Relaxed structures from a DFT study of the recoil ejection of O from the surface of bare IrO2(110)

They can include metastable forms, forms that only their symmetry keeps from distorting, and reference structures, such as a clean host or a free molecule. Many lattices were held, and may come from another functional. Learned potentials proposed many of the starting structures, and made any amorphous part.

A slab (36 Ir and 72 O atoms), relaxed in r2SCAN with the first 36 atoms held:
108
Lattice="11.395 0 0 -4.3741 10.522 0 0 0 22.7" pbc="T T F"
O 0 0 2
O 8.767 1.754 2
O 6.139 3.507 2
O 3.51 5.261 2
O 0.882 7.015 2
O -1.746 8.768 2
O 2.398 0.747 3.21
Ir 4.383 0.877 3.21
Ir 10.081 0.877 3.21
O 6.369 1.006 3.21
O -0.23 2.501 3.21
Ir 1.755 2.631 3.21
Ir 7.453 2.631 3.21
O 3.741 2.76 3.21
O 8.537 4.255 3.21
Ir -0.873 4.384 3.21
Ir 4.824 4.384 3.21
O 1.112 4.513 3.21
O 5.908 6.008 3.21
Ir 2.196 6.138 3.21
Ir 7.894 6.138 3.21
O -1.516 6.267 3.21
O 3.28 7.762 3.21
Ir -0.432 7.892 3.21
Ir 5.266 7.892 3.21
O 7.251 8.021 3.21
O 0.652 9.516 3.21
Ir -3.06 9.645 3.21
Ir 2.637 9.645 3.21
O 4.623 9.774 3.21
O 0 0 4.419
O 8.767 1.754 4.419
O 6.139 3.507 4.419
O 3.51 5.261 4.419
O 0.882 7.015 4.419
O -1.746 8.768 4.419
O 4.231 0.649 5.138
O 1.602 2.401 5.138
O -1.025 4.157 5.138
O 7.742 5.91 5.138
O 5.113 7.663 5.138
O 2.485 9.418 5.138
O 6.736 1.557 6.285
O 4.108 3.311 6.285
O 1.48 5.064 6.285
O -1.148 6.818 6.285
O 7.618 8.572 6.285
O 4.991 10.325 6.285
Ir 3.024 1.686 6.365
Ir 8.72 1.684 6.392
Ir 0.396 3.44 6.365
Ir 6.092 3.438 6.392
Ir 3.464 5.192 6.392
Ir 9.163 5.194 6.365
Ir 0.836 6.945 6.392
Ir 6.535 6.948 6.365
Ir -1.792 8.699 6.392
Ir 3.906 8.701 6.365
Ir 1.278 10.455 6.365
Ir 6.974 10.453 6.392
O 1.94 0.061 6.483
O -0.689 1.815 6.483
O 8.078 3.569 6.483
O 5.45 5.322 6.483
O 2.822 7.076 6.483
O 0.194 8.83 6.483
O 4.448 0.974 7.595
O 1.82 2.727 7.595
O -0.808 4.481 7.595
O 7.959 6.235 7.595
O 5.33 7.988 7.595
O 2.702 9.742 7.595
O 8.658 1.591 8.362
O 6.03 3.345 8.362
O 3.402 5.099 8.362
O 0.773 6.852 8.362
O -1.855 8.606 8.362
O 6.913 10.36 8.363
Ir 4.269 0.705 9.508
Ir 1.641 2.459 9.508
Ir -0.988 4.213 9.508
Ir 7.779 5.966 9.507
Ir 5.151 7.72 9.508
Ir 2.523 9.474 9.508
O 2.287 0.582 9.559
Ir 9.967 0.707 9.608
O -0.341 2.336 9.558
Ir 7.338 2.46 9.608
O 8.426 4.089 9.559
Ir 4.711 4.214 9.608
O 5.797 5.843 9.558
Ir 2.082 5.968 9.608
O 3.17 7.597 9.558
Ir -0.546 7.721 9.608
O 0.541 9.35 9.559
Ir -3.174 9.475 9.608
O 6.254 0.834 9.678
O 3.626 2.589 9.678
O 0.998 4.342 9.678
O -1.631 6.096 9.678
O 7.137 7.85 9.678
O 4.508 9.603 9.678
O 8.674 1.615 10.782
O 6.046 3.368 10.782
O 3.417 5.122 10.782
O 0.789 6.876 10.782
O -1.839 8.63 10.782
O 6.928 10.383 10.782
